Calculated properties

tungsten, thin film exposing the (111) face, t ≈ 7 Å, outermost W atoms replaced with Fe by GGA-PBE -> density of states within about 0.2 eV of the Fermi level 0.934 states/eV per atom, spin polarisation near the Fermi level -14.93 %, largest spin moment on one atom 2.398 μB
rhombohedral PtCoO2 (space group R-3m), (11-20) face, slab thickness = 7.0 Å by DFT-LDA -> density of states within about 0.2 eV of the Fermi level 0.634 states/eV per atom, spin polarisation near the Fermi level -33.61 %, largest spin moment on one atom 1.490 μB
rhombohedral Nb2CN (space group R-3m), (10-10) face, slab thickness = 3.6 Å by r²SCAN -> density of states within about 0.2 eV of the Fermi level 0.412 states/eV per atom
B2 cobalt aluminide, (110) face, slab thickness = 7.9 Å by r²SCAN -> density of states within about 0.2 eV of the Fermi level 0.577 states/eV per atom